Calculated properties

Q: What does PBEsol+SOC give for HfMnPt2 in I4/mmm?
A: The calculated band-gap energy is 0.0 eV.

Q: What does PBEsol give for CsTaO3 in Cmmm?
A: The polycrystalline shear wave velocity is 2.798 km/s and the Debye temperature from elastic wave velocities is 380.9 K.

Q: What does vdW-DF3-opt1 give for Bi3SbSe2Te4 in R3m (remark: doubtful: it includes the strain energy of another functional's geometry)?
A: The heat of formation is -0.2 eV/atom.

Task: estimate the TASK result for PbSiS2Se2 in C2.
Answer: calculated band-gap energy 0.9 eV